Relaxed structures from a DFT study of these cases:
- bulk tetragonal (P4mm) KNbO3; stress-free
- bulk fcc Au; stress-free
- a shorted capacitor of tetragonal (P4mm) KNbO3 (001) between Au(001) electrodes; 16 cation planes thick, ending in NbO2 below and KO above, fcc Au strained to fit the film, abrupt single-domain model

They can include metastable forms, forms that only their symmetry keeps from distorting, and reference structures, such as a clean host or a free molecule. Many lattices were held, and may come from another functional. Learned potentials proposed many of the starting structures, and made any amorphous part.

A periodic stack of film and electrode (10 Au, 8 K, 8 Nb and 24 O atoms), relaxed in r2SCAN+rVV10 with its third lattice vector free:
50
Lattice="3.9696 0 0 0 3.9696 0 0 0 45.0581" pbc="T T T"
O 1.985 0 1.707
O 0 1.985 1.707
Nb 1.985 1.985 1.905
O 1.985 1.985 3.739
K 0 0 3.884
O 1.985 0 5.803
O 0 1.985 5.803
Nb 1.985 1.985 5.997
O 1.985 1.985 7.833
K 0 0 7.981
O 1.985 0 9.898
O 0 1.985 9.898
Nb 1.985 1.985 10.092
O 1.985 1.985 11.928
K 0 0 12.076
O 1.985 0 13.994
O 0 1.985 13.994
Nb 1.985 1.985 14.188
O 1.985 1.985 16.023
K 0 0 16.171
O 1.985 0 18.089
O 0 1.985 18.089
Nb 1.985 1.985 18.283
O 1.985 1.985 20.118
K 0 0 20.266
O 1.985 0 22.185
O 0 1.985 22.185
Nb 1.985 1.985 22.379
O 1.985 1.985 24.214
K 0 0 24.359
O 1.985 0 26.297
O 0 1.985 26.297
Nb 1.985 1.985 26.494
K 0 0 28.348
O 1.985 1.985 28.319
Au 1.985 1.985 31.124
Au 0 0 31.398
Au 1.985 0 33.438
Au 0 1.985 33.438
Au 0 0 35.602
Au 1.985 1.985 35.593
Au 1.985 0 37.756
Au 0 1.985 37.756
Au 1.985 1.985 39.864
Au 0 0 39.969
O 1.985 0 42.666
O 0 1.985 42.666
Nb 1.985 1.985 42.879
O 1.985 1.985 44.704
K 0 0 44.818

A periodic stack of film and electrode (10 Au, 8 K, 8 Nb and 24 O atoms), relaxed in r2SCAN+rVV10 with its third lattice vector free:
50
Lattice="3.9696 0 0 0 3.9696 0 0 0 45.1369" pbc="T T T"
K 0 0 0.042
O 1.985 1.985 0.086
Nb 1.985 1.985 1.91
O 1.985 0 2.11
O 0 1.985 2.11
K 0 0 4.05
O 1.985 1.985 4.201
Nb 1.985 1.985 6.034
O 1.985 0 6.232
O 0 1.985 6.232
K 0 0 8.151
O 1.985 1.985 8.304
Nb 1.985 1.985 10.138
O 1.985 0 10.336
O 0 1.985 10.336
K 0 0 12.253
O 1.985 1.985 12.406
Nb 1.985 1.985 14.24
O 1.985 0 14.438
O 0 1.985 14.438
K 0 0 16.354
O 1.985 1.985 16.506
Nb 1.985 1.985 18.34
O 1.985 0 18.537
O 0 1.985 18.537
K 0 0 20.453
O 1.985 1.985 20.604
Nb 1.985 1.985 22.438
O 1.985 0 22.636
O 0 1.985 22.636
K 0 0 24.552
O 1.985 1.985 24.701
Nb 1.985 1.985 26.533
O 1.985 0 26.734
O 0 1.985 26.734
K 0 0 28.677
O 1.985 1.985 28.795
Nb 1.985 1.985 30.617
O 1.985 0 30.833
O 0 1.985 30.833
Au 0 0 33.514
Au 1.985 1.985 33.624
Au 1.985 0 35.728
Au 0 1.985 35.728
Au 0 0 37.869
Au 1.985 1.985 37.896
Au 1.985 0 40.043
Au 0 1.985 40.043
Au 0 0 42.101
Au 1.985 1.985 42.348
